Simulation summary

monoclinic zirconium dioxide, Nb incorporated on the Zr sublattice complexed with Cl incorporated on the O sublattice, charge -1, spin 1/2, on the O site with 3 Zr at a mean 2.09 Å, about C1 symmetry, nucleus: Nb with 6 O at 2.12 to 2.34 Å and 1 Cl at 2.39 Å, part of the defect and with the most spin; r²SCAN on HSE06 geometries (remark: not checked against measurements); nuclear quadrupole coupling constant for niobium-93 35.3 MHz